{"formula": "orthorhombic FePd2Se2", "sg": "Ibam, no. 72", "case": "under uniaxial strain of -2.4% in the [010] direction, other dimensions fixed", "xc": "PBEsol", "density of states within about 0.2 eV of the Fermi level [states/eV per atom]": 0.499, "largest spin moment on one atom [μB]": 0.000, "energy relative to the unstrained cell [meV/atom]": 6.583, "uniaxial stress, positive in tension [GPa]": -6.240}
{"formula": "Sc6PBi5", "sg": "C2/m", "xc": "vdW-DF-C09", "remark": "doubtful: it includes the strain energy of another functional's geometry", "energy of formation [eV per atom]": -0.85}
{"formula": "tetragonal Sc2OsPd", "sg": "P4/mmm, no. 123", "xc": "PBEsol", "lowest optical phonon at the zone centre (negative if imaginary) [cm⁻¹]": 120.7}
{"formula": "tetragonal HfNb3N2", "sg": "P4mm, no. 99", "case": "same cell size and shape as HfW3N2", "xc": "rSCAN", "density of states within about 0.2 eV of the Fermi level [states/eV per atom]": 0.585}